compound, space group, system, functional, remark, substitutional energy [eV]
LaAu₂Zn₂, I4/mmm, "substitutional indium impurity at the zinc site (In_Zn), sublattice concentration 1/10", GGA-PBEsol, -, -0.07
Hf₃Zr₃AuSb₂, P31m, "substitutional arsenic impurity at the antimony site (As_Sb), sublattice concentration 1/6", HSE, -, -0.50
ScRh₂NiB, P4/mmm, "substitutional cobalt impurity at the rhodium site (Co_Rh), sublattice concentration 1/12", PET-OMat-S (machine-learned potential), -, 0.78
Y₅Hf₃As₈, R3̄m, "substitutional germanium impurity at the arsenic site (Ge_As) (next to 3 Hf and 3 Y), sublattice concentration 1/16", GGA-PBEsol, -, 0.91
Hf2GeSb, P63/mmc, "Ga substituting for Ge, 1 in 8", r²SCAN, doubtful, 0.90
CaPt₄Si₂, P4₂/mnm, "substitutional sodium impurity at the calcium site (Na_Ca), sublattice concentration 1/4", r²SCAN-L, -, 1.52
tetragonal SrHfO3, I4/mcm, "Cu substituting for Hf, 1 in 6", GGA-PBEsol, doubtful, 10.78
SrCaRu₂O₆, Amm2, "substitutional hydrogen impurity at the oxygen site (H_O) (site 2 of 4), sublattice concentration 1/18", HSE, -, 2.40
La₂Ir₂O₇, Fd3̄m, "substitutional sulfur impurity at the oxygen site (S_O) (next to 4 La), sublattice concentration 1/28", HSE, doubtful: the cell isn't fully relaxed, 6.51
Mo₄SSeTe₆, P1, "substitutional scandium impurity at the molybdenum site (Sc_Mo) (site 2 of 4), sublattice concentration 1/16", r²SCAN, doubtful: it includes the strain energy of another functional's geometry, -1.73
HfV₃In₂C₂, P3m1, "substitutional titanium impurity at the vanadium site (Ti_V) (site 3 of 3), sublattice concentration 1/12", HSE, -, -0.86
In3GaPSb3, R3m, "Se substituting for P, 1 in 4", r²SCAN+SOC, doubtful: it includes the strain energy of another functional's geometry, -0.26
X1-lutetium orthosilicate, -, "substitutional lithium impurity at the silicon site (Li_Si), sublattice concentration 1/4", HSE, -, 9.87
half-Heusler LiAlSi, -, "substitutional arsenic impurity at the silicon site (As_Si), sublattice concentration 1/16", PET-OMat-S (machine-learned potential), -, -0.51
barium tungsten oxide (BaWO₄), P2₁/m, "substitutional nitrogen impurity at the oxygen site (N_O) (site 2 of 3), sublattice concentration 1/16", r²SCAN, -, 4.73
YInZnS3, Cmcm, "Cd substituting for Zn, 1 in 6", LDA, doubtful: it includes the strain energy of another functional's geometry, 0.76